DFT results

compound & system & method & remark & harmonic wavenumber (intensity-weighted mean) [cm-1] \\
\hline
hydroxylated α-cristobalite SiO$_2$(101) (single silanols, 4.9 OH/nm²) & band of the C-H stretch of CH bonded to two C and Hf (8 modes per cell) at the reacting site after the step O-H* + Hf(MeCp)2Me(OMe) → O-Hf(MeCp)2(OMe)* + CH4, cell area 1.6 nm² & rev-vdW-DF2 & such values missed their lab check in r2SCAN+rVV10; the product may have lower forms & 3163 \\
bare Si(001) slab with the (2×1) reconstruction & band of the antisymmetric deformation of SnH3 bonded to Si (2 modes per cell) at the reacting site after the step SnH4(g) → SnH3* + H* (at the two atoms of one dimer (bare Si and bare Si)), cell area 2.4 nm² & DFT (PBEsol) & the product may have lower forms & 682 \\